Computed values

When a surface Hf atom (bonded to 6 O, and to Cl of the adsorbate; 1.9 Å below the adsorbate-free surface's top heavy atom; one of 2 alike) beside intact adsorbed BCl3 on hydroxylated monoclinic HfO2(-111) surface (2.3 terminal OH/nm², 2.3 bridging OH/nm²) (0.76 nm⁻² coverage) is calculated with HSE06 ΔSCF on r²SCAN+rVV10 geometries (remark: its lab check passed, but had no case like this; its calibration, in a metal, may not carry over; a bond of the surface opens; less sure for a transition metal in a compound), the BE(Hf 4f7/2) relative to E_vac of the surface prior to adsorption (single-line experimental calibration) is 21.40 eV. We ran optB88-vdW//rev-vdW-DF2 on C2H2 adsorbed on Si-terminated tetragonal WSi2(112) (remark: the same calculation in rev-vdW-DF2 missed its lab check on binding energies) and found that its adsorption free energy in the harmonic approximation at 200 °C and 10 Pa is -0.87 eV, its adsorption free energy in the harmonic approximation at 300 °C and 10 Pa is -0.61 eV and its adsorption free energy in the harmonic approximation at 400 °C and 10 Pa is -0.34 eV. When an ordered monolayer of the silanetriol C11H26O3Si (O-H* + R-Si(OH)3 → O-Si(OH)2R* + H2O, R = undecyl) on β-Si3N4(0001) with surface densities of 6.0 nm⁻² for OH and 6.0 nm⁻² for NH is calculated with BEEF-vdW on rev-vdW-DF2 geometries (remark: this kind of calculation missed its lab check; the silanes aren't cross-linked), the optimal packing density in terms of energy per molecule, comparing 2 and 4 is 2.00 molecules/nm². When the gas-phase reaction CoCp(CO)(CNMe) → CoCp(CO) + CNMe (CNMe: methyl isocyanide) is calculated with a collision-limit estimate on ωB97M-V//PBE0-D3(BJ) (remark: not checked against measurements; unsure, as CCSD(T) disagrees), the log10 of an upper bound on the high-pressure rate constant in s⁻¹ at 200 °C is 5.6, the log10 of an upper bound on the high-pressure rate constant in s⁻¹ at 300 °C is 7.8 and the log10 of an upper bound on the high-pressure rate constant in s⁻¹ at 400 °C is 9.3.